1. aqueous-phase scission of the gallium–oxygen bond in Ga(OH)2(H2O)-OGa(OH)2(H2O) (a molecular model for Ga2O3) by the HF2⁻ ion, 3 further explicit waters, etchant at 1 mol/L, a path on which the metal first binds the new group: r2SCAN-D4/SMD//B3LYP-D4 (remark: this method missed its lab check; includes the metal's uptake of water; the metal may hold too few waters; forms with a further bridge, which can be much lower, were left out) Gibbs energy of the product complex relative to the separated reactants (25 °C) -34.9 kJ/mol
2. O2 coadsorbed with acac on Ir(211) (acac preadsorbed at 1.6 nm⁻²), 1.82 nm² cell, acac: acetylacetonate: optB88-vdW//rev-vdW-DF2 (remark: the same calculation in rev-vdW-DF2 missed its lab check on clean surfaces; an adsorbed state may be short-lived; only a state on top of the layer, and a chemisorbed one may have been missed; the layer has a lower arrangement that the search missed; the search may have missed a lower arrangement of the layer) adsorption energy (negative if bound) -0.26 eV
3. rutile germania [No. 136], Ir_Ge center, charge +1, spin 1, about D2h symmetry, nucleus: O with 2 Ge at 1.91 Å and 1 Ir at 1.92 Å, 1.92 Å from the atom with the most spin, mean of 2 alike: DD-PBE0 on HSE06 geometries isotropic ¹⁷O hyperfine coupling a -3.27 MHz, axial ¹⁷O hyperfine coupling b (A∥ = a + 2b) -7.78 MHz, quadrupole coupling eQVzz/h of ¹⁷O 7.01 MHz, net spin on the atom (in its Voronoi cell) 0.123 electrons
4. reaction AlH(CH3)2* → AlH(CH3)* + CH3* on Al-terminated Al3Ta(110) precovered with 8.6 CH3O per nm², 1.4 nm² cell: harmonic transition-state theory on rev-vdW-DF2 (remark: this method missed its lab check on clean surfaces' barriers; the surface itself rearranges; the layer rearranges into a higher form than its reference, and a lower one may exist; an adsorbed state may be short-lived; the layer has a lower arrangement that the search missed; only an estimate, as no saddle converged) log10 of the forward rate constant in s⁻¹ (200 °C) -0.6, log10 of the forward rate constant in s⁻¹ (300 °C) 1.5, log10 of the forward rate constant in s⁻¹ (400 °C) 3.0
5. bare bixbyite Y2O3(111), reaction Y* + GaCl3(g) → [1 Ga in Y's place]* + YCl3(g) at a top Y atom (originally bonded to 5 O), 1.94 nm² cell: rev-vdW-DF2//r2SCAN+rVV10 (remark: not checked against measurements) reaction energy of the conversion 1.75 eV
6. Sc-substituted perovskite BaTiO3 (1 Sc_Ti + 1 H_i per 8 f.u.), lowest arrangement found, stress-free, space group P1, pseudocubic axes a ≤ b ≤ c: DFT (PBEsol) (remark: not checked against measurements) lattice constant a 3.985 Å, lattice constant b 4.021 Å, lattice constant c 4.061 Å, volume per formula unit 65.07 Å³, mean bond angle at the anions that join octahedra 172.9 degrees, largest deviation of a cell angle from 90° 0.4 degrees
7. m-zirconium dioxide, Au_Zr center, net spin 1 μB at charge 0 and 0 μB at charge -1: r2SCAN meta-GGA (remark: one charge is never the lowest (negative U); such energies were too low in their lab check) vertical emission energy if radiative (electron capture at charge 0) 2.43 eV
8. Ga monomer on monolayer WS2: transition-state theory on r2SCAN+rVV10 (remark: this method missed its lab check on barriers) rate per path of hopping in the easiest direction (25 °C) 1.7e+10 s⁻¹, rate per path of hopping in the easiest direction (100 °C) 4.3e+10 s⁻¹
9. rutile tin dioxide, Zn_Sn center, net spin 2 μB at charge 0 and 1 μB at charge -1: HSE06 hybrid DFT (remark: the same atoms are lower as another defect; such energies were too low in their lab check) vertical emission energy if radiative (electron capture at charge 0) 0.57 eV, vertical photoionization energy (electron release from charge -1) 2.81 eV, vertical photoionization energy (hole release from charge 0) 2.29 eV
10. anatase titanium dioxide [No. 141], vanadium at the titanium position, charge +2, spin 1/2, about C1 symmetry, nucleus: Ti with 6 O at 1.84 to 2.07 Å, 2.07 Å from the atom with the most spin: HSE06 hybrid DFT (remark: a lower, rearranged state exists) net spin on the atom (in its Voronoi cell) -0.023 electrons, net s spin on the atom (in its PAW sphere) -0.001 electrons, net p spin on the atom (in its PAW sphere) -0.003 electrons, net d spin on the atom (in its PAW sphere) -0.023 electrons
11. sinoite (disilicon dinitride oxide), P_i center: r2SCAN meta-GGA distance from the P atom to its nearest neighbour, Si (charge -3) 2.07 Å
12. monoclinic hafnia, (N_i + Ta_Hf) complex, charge -3, spin 1/2, about C1 symmetry, nucleus: O with 1 Ta at 2.00 Å and 2 Hf at 2.03 Å, 2.0 Å from the atom with the most spin: DD-PBE0 on HSE06 geometries isotropic ¹⁷O hyperfine coupling a -0.48 MHz, axial ¹⁷O hyperfine coupling b (A∥ = a + 2b) -3.69 MHz, quadrupole coupling eQVzz/h of ¹⁷O 2.10 MHz, net spin on the atom (in its Voronoi cell) 0.035 electrons